## Na3CrH7 in Cm, no. 8
r2SCAN shifted to the HSE06 gap results
absorption threshold for vertical transitions at α = 1 μm⁻¹: 4.80 eV
calculated absorption threshold measured from the band-gap energy: 0.28 eV
absorption threshold for vertical transitions at α = 10 μm⁻¹: 5.77 eV
α_direct at λ = 589 nm: 0.00 per μm
theoretical maximum power conversion efficiency of a 0.5 μm thick solar cell from direct absorption: 0.0 %

## Co2PdPt in Cmmm, no. 65
r²SCAN results
minimum Co–Pd interatomic distance: 2.65 Å
minimum Co–Pt interatomic distance: 2.65 Å